Simulation summary

[DFT (LDA)] CsClF in I4/mmm: formation energy = -2.07 eV per atom
[DFT-r2SCAN] CdHg3ZnSe5 in Imm2, under 4 GPa pressure: volume = 26.2 Å³ per atom